DFT results

[HSE06] Ru2NiGa (space group P4/mmm): formation energy from the elements = -0.1 eV per atom